DFT results

| Compound | Symmetry | Case | Functional | Remark | Result |
|---|---|---|---|---|---|
| La2PtSi2 | C2/m | (010) face, 4.3-Å-thick slab | TM | - | density of states within about 0.2 eV of the Fermi energy 0.762 states/eV per atom |
| Zr2PdH2 | I4/mmm | - | HSE12s+SOC | - | density of states within about 0.2 eV of the Fermi energy 0.588 states/eV per atom |
| Ni2In3 | P-3m1 | (11-20) face, 6.5-Å-thick slab | r²SCAN+rVV10 | - | density of states within about 0.2 eV of the Fermi energy 0.511 states/eV per atom |
| NiIn6Bi2 | P-62m | (10-10) face, 20.6-Å-thick slab | PBEsol | doubtful | density of states within about 0.2 eV of the Fermi energy 0.471 states/eV per atom |
| Mg2Sc3Pd4 | - | (0001)-oriented film, thickness ≈ 9 Å, indices referred to the ordered cell | rev-vdW-DF2 | - | density of states within about 0.2 eV of the Fermi energy 0.698 states/eV per atom |
| Ta5Mo4Pt | P4/mmm | (101) face, 6.3-Å-thick slab | HSE06 | doubtful | density of states within about 0.2 eV of the Fermi energy 0.557 states/eV per atom |
| Ti2V2W3 | R-3m | (10-11) surface, 3.7 Å film | PBEsol | - | density of states within about 0.2 eV of the Fermi energy 1.704 states/eV per atom |
| MnAl (manganese aluminum) | - | (100)-oriented film, thickness ≈ 8 Å, indices referred to the ordered cell | optB86b-vdW+SOC | - | density of states within about 0.2 eV of the Fermi energy 0.788 states/eV per atom; maximum site-projected spin moment 2.655 μ_B; highest atom-resolved orbital moment m_L in absolute value 0.024 μ_B |
| Y6PtZn5 | Cmmm | (010) face, 14.9-Å-thick slab | HSE06 | - | density of states within about 0.2 eV of the Fermi energy 0.501 states/eV per atom |
| Hf2Ti3Ge4 | P2_1/c | (010) face, 6.8-Å-thick slab | HSE06 | - | density of states within about 0.2 eV of the Fermi energy 0.570 states/eV per atom |
| Mg2YAs2 | - | (11-20)-oriented film, thickness ≈ 11 Å, indices referred to the ordered cell | HISS+SOC | - | density of states within about 0.2 eV of the Fermi energy 0.382 states/eV per atom |
| ordered W0.1Mo0.9 | P4/mmm | (101) face, 9.2-Å-thick slab | r²SCAN | doubtful | density of states within about 0.2 eV of the Fermi energy 0.767 states/eV per atom |